{"formula": "Cu2ZnSiTe3S", "sg": "Cm", "case": "(010) surface", "xc": "DFT-r2SCAN", "remark": "on (010), next to Cu", "barrier to splitting adsorbed CH4 in r2SCAN [eV]": 1.75, "barrier to splitting gaseous CH4 in r2SCAN [eV]": 1.64, "transition-state energy for splitting CH4 in r2SCAN [eV]": 1.64}